Simulation summary

When K2NiF4-type dicalcium germanate is calculated with derived from HSE06, and from the study of self-trapping (r²SCAN, with the carrier's self-interaction removed), with any spin-orbit correction, the calculated band gap, with any spin-orbit shift, less the depth of the self-trapped hole's level is 3.10 eV.
When rhombohedral Ho₃ScO₆ [R3̄] is calculated with derived from HSE06, and from the study of self-trapping (r²SCAN, with the carrier's self-interaction removed), with any spin-orbit correction (remark: 4f levels left out), the calculated band gap, with any spin-orbit shift, less the depth of the self-trapped hole's level is 4.66 eV.
When SrGaO(BO3) [Pnma] is calculated with derived from HSE06, and from the study of self-trapping (r²SCAN, with the carrier's self-interaction removed), with any spin-orbit correction, the calculated band gap, with any spin-orbit shift, less the depth of the self-trapped hole's level is 2.71 eV.
When triclinic Sr₃Al₃N₅ [P1̄] is calculated with derived from HSE06, and from the study of self-trapping (r²SCAN, with the carrier's self-interaction removed), with any spin-orbit correction, the calculated band gap, with any spin-orbit shift, less the depth of the self-trapped hole's level is 2.66 eV.
We ran derived from HSE06, and from the study of self-trapping (r²SCAN, with the carrier's self-interaction removed), with any spin-orbit correction on CuBC4N4 [P-43m] and found that its calculated band gap, with any spin-orbit shift, less the depth of the self-trapped hole's level is 4.03 eV.
When orthorhombic SnGe₂O₆ [Ibam] is calculated with derived from HSE06, and from the study of self-trapping (r²SCAN, with the carrier's self-interaction removed), with any spin-orbit correction, the calculated band gap, with any spin-orbit shift, less the depth of the self-trapped hole's level is 2.37 eV.
When tetragonal Ba₂RuO₅ [I4mm] is calculated with derived from HSE06, and from the study of self-trapping (r²SCAN, with the carrier's self-interaction removed), with any spin-orbit correction, the calculated band gap, with any spin-orbit shift, less the depth of the self-trapped hole's level is 1.32 eV.
When monoclinic K₂Se₂O₇ [C2/c] is calculated with derived from HSE06, and from the study of self-trapping (r²SCAN+rVV10, with the carrier's self-interaction removed), with any spin-orbit correction, the calculated band gap, with any spin-orbit shift, less the depth of the self-trapped hole's level is 2.88 eV.